DFT results

Calculations on Fe1 Y1 Zn5 in P4/mmm, tetragonal with HSE (remark: not the ground state) yield an atomic volume of 19 Å³/atom.
With GGA-PBEsol, we obtain for Al3 In3 Rh2 in Pmc2_1, orthorhombic an atomic volume of 18 Å³/atom.